DFT results

r2SCAN run on Nb2TlC (R-3m, rhombohedral) finished: density = 10.03 g/cm³, energy above competing phases = 91 meV/atom, cohesive energy = 5.99 eV/atom, states at Fermi level = 0.44 per eV per atom
r2SCAN run on NaMgSF (Pnma, orthorhombic) finished: volume = 17.4 Å³ per atom
r2SCAN run on MgNiCu (Imma, orthorhombic) finished: bulk modulus = 121 GPa
r2SCAN run on B33 TiNi (Cmcm) finished: shear modulus = 45 GPa, Young's modulus = 124 GPa [experiment: TiNi (austenite, Pm-3m): Young's modulus 83 GPa (approximate value); TiNi (phase not stated): shear modulus 27 GPa (parent (austenite) phase)]
r2SCAN+rVV10 run on Ag2S3 (Fdd2, orthorhombic) finished: density = 4.64 g/cm³, energy above competing phases = 113 meV/atom, cohesive energy = 3.10 eV/atom
PBEsol run on ReAg6Al2(1 0 7) (I4/mmm, tetragonal) finished: work function = 4.40 eV
r2SCAN+U run on Ca2Fe10O17 (P321, trigonal) finished: density = 4.69 g/cm³, energy above competing phases = 58 meV/atom
r2SCAN0 run on Ba7Ca8ZnO16 (Pmn21) finished: net moment = 0.00 μB per atom
r2SCAN run on SrSi(BO3)2 (Ibam, orthorhombic) finished: mean surface energy of the equilibrium shape = 0.40 J/m², share of the equilibrium shape on its main form of face = 51 %, flatness of the equilibrium shape = 1.81, elongation of the equilibrium shape = 1.15, sphericity of the equilibrium shape = 0.79, formation energy of a 5 nm particle = -2.846 eV per atom
r2SCAN+rVV10 run on CsV2Sb2 (C2/m, monoclinic) (remark: the magnetic order is undecided) finished: net moment = 0.24 μB per atom
r2SCAN run on Dy5Lu3Ir2Ga2 (F-43m, cubic) finished: energy of formation = -0.66 eV per atom
r2SCAN run on Ba2Zr7O16 (P63/m), interstitial He finished: change of the cell's net moment with one He atom added = 0.00 μB